Computed values

When interstitial S in β-Si3N4 in P63/m (in the lowest form on its migration path) is calculated with DFT-HSE06 (remark: not checked against measurements), the lowest eigenvalue of the elastic dipole tensor in charge state 0 (positive for lattice expansion) is 5.8 eV, the intermediate eigenvalue of the elastic dipole tensor in charge state 0 (positive for lattice expansion) is 6.4 eV and the largest principal value of the elastic dipole tensor in charge state 0 (positive for lattice expansion) is 9.3 eV.
When Ni on Al's site in α-Al2O3 in R-3c (in its lowest form at each charge) is calculated with DD-r²SCAN (remark: the supercell may bias an open shell's anisotropy; not checked against measurements), the lowest eigenvalue of the elastic dipole tensor in charge state 0 (positive for lattice expansion) is -0.3 eV, the intermediate eigenvalue of the elastic dipole tensor in charge state 0 (positive for lattice expansion) is 0.0 eV and the largest principal value of the elastic dipole tensor in charge state 0 (positive for lattice expansion) is 6.6 eV.
When a defect pair of an oxygen atom occupying a nitrogen lattice site and a silicon atom occupying an aluminum lattice site (O_N–Si_Al) in aluminium nitride (most stable geometry for each charge state) is calculated with DD-r²SCAN (remark: not checked against measurements), the min eig(Pij), elastic dipole tensor, q = -1, EF − E_VBM = 0 (positive for expansion) is 0.3 eV, the middle principal elastic dipole moment at charge -1, Fermi level at VBM (sign convention: positive expands the crystal) is 2.6 eV and the largest elastic dipole eigenvalue at charge -1, Fermi energy at the valence-band maximum (positive if the lattice expands) is 10.8 eV.
We ran DFT-r2SCAN on interstitial tantalum (Ta_i) in elemental silicon (most stable geometry for each charge state) and found that its lowest eigenvalue of the elastic dipole tensor in charge state 0 (positive for lattice expansion) is 3.4 eV, its intermediate eigenvalue of the elastic dipole tensor in charge state 0 (positive for lattice expansion) is 3.4 eV and its largest principal value of the elastic dipole tensor in charge state 0 (positive for lattice expansion) is 4.6 eV.
We ran DFT-PBEsol on a defect pair of a nitrogen atom occupying a carbon lattice site and the carbon vacancy (N_C–V_C) in 3C-carborundum (lowest-energy state along the hop path) (remark: a rival form or path lies close; not checked against measurements) and found that its min eig(Pij), elastic dipole tensor, q = +1, EF − E_VBM = 0 (positive for expansion) is -14.8 eV, its middle principal elastic dipole moment at charge +1, Fermi level at VBM (sign convention: positive expands the crystal) is -12.6 eV and its largest elastic dipole eigenvalue at charge +1, Fermi energy at the valence-band maximum (positive if the lattice expands) is 6.4 eV.
When a silicon atom occupying a gallium lattice site (Si_Ga) in indium gallium zinc oxide in P2/m, #10 (ordered cations, ground-state configuration in each charge state) is calculated with DFT-HSE06 (remark: not checked against measurements), the min eig(Pij), elastic dipole tensor, q = +1, EF − E_VBM = 0 (positive for expansion) is -7.9 eV, the middle principal elastic dipole moment at charge +1, Fermi level at VBM (sign convention: positive expands the crystal) is -4.0 eV and the largest elastic dipole eigenvalue at charge +1, Fermi energy at the valence-band maximum (positive if the lattice expands) is 3.9 eV.
We ran DFT-r2SCAN on a boron-vacancy complex (B_C–V_C) in cubic diamond (carbon) (most stable geometry for each charge state) and found that its min eig(Pij), elastic dipole tensor, q = -1, EF − E_VBM = 0 (positive for expansion) is -8.1 eV, its middle principal elastic dipole moment at charge -1, Fermi level at VBM (sign convention: positive expands the crystal) is 9.3 eV and its largest elastic dipole eigenvalue at charge -1, Fermi energy at the valence-band maximum (positive if the lattice expands) is 9.3 eV.
When interstitial arsenic (As_i) in ferroelectric orthorhombic hafnium(IV) oxide (lowest-energy state along the hop path) is calculated with DFT-r2SCAN (remark: a rival form or path lies close; not checked against measurements), the min eig(Pij), elastic dipole tensor, q = -1, EF − E_VBM = 0 (positive for expansion) is 21.0 eV, the middle principal elastic dipole moment at charge -1, Fermi level at VBM (sign convention: positive expands the crystal) is 34.6 eV and the largest elastic dipole eigenvalue at charge -1, Fermi energy at the valence-band maximum (positive if the lattice expands) is 39.7 eV.
We ran DFT-r2SCAN on a defect pair of a nitrogen atom occupying an oxygen lattice site and a phosphorus atom occupying a silicon lattice site (N_O–P_Si) in alpha-quartz silicon(IV) oxide (most stable geometry for each charge state) (remark: the supercell may bias an open shell's anisotropy; not checked against measurements) and found that its min eig(Pij), elastic dipole tensor, q = +1, EF − E_VBM = 0 (positive for expansion) is -3.5 eV, its middle principal elastic dipole moment at charge +1, Fermi level at VBM (sign convention: positive expands the crystal) is -1.5 eV and its largest elastic dipole eigenvalue at charge +1, Fermi energy at the valence-band maximum (positive if the lattice expands) is -0.2 eV.
When a defect pair of a fluorine atom occupying an oxygen lattice site and the lanthanum vacancy (F_O–V_La) in A-lanthanum sesquioxide (most stable geometry for each charge state) is calculated with DFT-r2SCAN (remark: not checked against measurements), the min eig(Pij), elastic dipole tensor, q = -2, EF − E_VBM = 0 (positive for expansion) is 2.8 eV, the middle principal elastic dipole moment at charge -2, Fermi level at VBM (sign convention: positive expands the crystal) is 7.6 eV and the largest elastic dipole eigenvalue at charge -2, Fermi energy at the valence-band maximum (positive if the lattice expands) is 8.5 eV.
We ran DFT-PBEsol on interstitial boron (B_i) in zircon (ZrSiO4) (lowest-energy state along the hop path) (remark: not checked against measurements) and found that its min eig(Pij), elastic dipole tensor, q = +3, EF − E_VBM = 0 (positive for expansion) is 2.8 eV, its middle principal elastic dipole moment at charge +3, Fermi level at VBM (sign convention: positive expands the crystal) is 7.2 eV and its largest elastic dipole eigenvalue at charge +3, Fermi energy at the valence-band maximum (positive if the lattice expands) is 12.2 eV.
We ran DFT-PBEsol on a palladium-vacancy complex (Pd_Mo–V_Mo) in molybdenum (lowest-energy state along the hop path) (remark: this method missed its lab check) and found that its lowest principal elastic dipole moment (positive sign: defect expands the lattice) is -14.3 eV, its middle principal value of the elastic dipole tensor Pij (positive = expands the crystal) is -11.3 eV and its maximum eigenvalue of the elastic dipole tensor Pij (positive = expansive) is -11.3 eV.
When a tungsten atom occupying a gallium lattice site (W_Ga) in monoclinic gallium sesquioxide (most stable geometry for each charge state) is calculated with DFT-HSE06 (remark: the supercell may bias an open shell's anisotropy; not checked against measurements), the min eig(Pij), elastic dipole tensor, q = +2, EF − E_VBM = 0 (positive for expansion) is 3.0 eV, the middle principal elastic dipole moment at charge +2, Fermi level at VBM (sign convention: positive expands the crystal) is 6.4 eV and the largest elastic dipole eigenvalue at charge +2, Fermi energy at the valence-band maximum (positive if the lattice expands) is 8.8 eV.
When interstitial oxygen (O_i) in gallium mononitride (most stable geometry for each charge state) is calculated with DFT-r2SCAN (remark: not checked against measurements), the min eig(Pij), elastic dipole tensor, q = -2, EF − E_VBM = 0 (positive for expansion) is 10.5 eV, the middle principal elastic dipole moment at charge -2, Fermi level at VBM (sign convention: positive expands the crystal) is 10.5 eV and the largest elastic dipole eigenvalue at charge -2, Fermi energy at the valence-band maximum (positive if the lattice expands) is 18.0 eV.
When interstitial N in alpha-quartz GeO2 in P3121 (in the lowest form on its migration path) is calculated with DFT-HSE06 (remark: a rival form or path lies close; not checked against measurements), the min eig(Pij), elastic dipole tensor, q = -1, EF − E_VBM = 0 (positive for expansion) is -6.8 eV, the middle principal elastic dipole moment at charge -1, Fermi level at VBM (sign convention: positive expands the crystal) is 3.8 eV and the largest elastic dipole eigenvalue at charge -1, Fermi energy at the valence-band maximum (positive if the lattice expands) is 4.2 eV.
We ran DD-r²SCAN on a defect pair of interstitial fluorine and interstitial oxygen (F_i–O_i) in zinc-blende Si0.5Ge0.5 (ordered alloy, ground-state structure in each charge state) (remark: not checked against measurements) and found that its min eig(Pij), elastic dipole tensor, q = +1, EF − E_VBM = 0 (positive for expansion) is 7.2 eV, its middle principal elastic dipole moment at charge +1, Fermi level at VBM (sign convention: positive expands the crystal) is 13.2 eV and its largest elastic dipole eigenvalue at charge +1, Fermi energy at the valence-band maximum (positive if the lattice expands) is 17.0 eV.